{"compound": "AlPbO3", "space_group": "P-31m", "method": "LAK", "CBM effective mass [mₑ]": 0.15}
{"compound": "Hg3ZnSeTe3", "space_group": "Pm", "method": "r²SCAN", "formation energy [eV atom⁻¹]": -0.29}
{"compound": "Na3LiCu4S4", "space_group": "C2/m", "method": "GGA-PBEsol", "cell volume per atom [Å3/atom]": 16.8}
{"compound": "SrNi2Zn2", "space_group": "Fmmm", "method": "HSE", "cell volume per atom [Å3/atom]": 17.8}
{"compound": "KAg2PSe4", "space_group": "I-42m", "method": "r²SCAN", "CBM effective mass [mₑ]": 0.19}
{"compound": "Mg4ScAg3", "space_group": "Im-3m", "method": "GGA-PBEsol", "density of states within about 0.4 eV of the Fermi energy [states/eV per atom]": 0.675, "highest Γ-point phonon frequency of the simulation cell [cm-1]": 324.6}
{"compound": "In5AlN6", "space_group": "Cmmm", "method": "HSE", "calculated minimum vertical band gap [eV]": 2.301}
{"compound": "BeAl2SiP4", "space_group": "I-42m", "method": "r²SCAN", "cell volume per atom [Å3/atom]": 18.6}
{"compound": "In4LaCd", "space_group": "P4/mmm", "method": "r²SCAN", "lowest Γ-point phonon frequency excluding acoustic modes (imaginary reported as negative) [cm-1]": 39.34}
{"compound": "RaSrPd2O6", "space_group": "P3m1", "method": "r²SCAN", "lowest Γ-point phonon frequency excluding acoustic modes (imaginary reported as negative) [cm-1]": -40.64, "mean clamped-ion dielectric constant": 5.203, "n_∞ (orientational average)": 2.281, "birefringence Δn (n_e − n_o)": 0.684}
{"compound": "thallium bismuth sulfide", "space_group": "R-3m", "system": "at 2 GPa", "expt.": "TlBiS2 (R-3m) at ambient pressure: band gap = 0.4 eV", "method": "SCAN", "calculated E_gap [eV]": 0.40}
{"compound": "HgCd4STe4", "space_group": "R3m", "method": "Stillinger-Weber (force field)", "shear modulus (VRH average) [GPa]": 21.05, "Young's modulus E in the Hill approximation [GPa]": 54.76, "elastic stiffness constant C11 [GPa]": 76.08, "elastic stiffness constant C12 [GPa]": 31.88, "elastic stiffness constant C13 [GPa]": 29.19, "elastic stiffness constant C33 [GPa]": 79.77}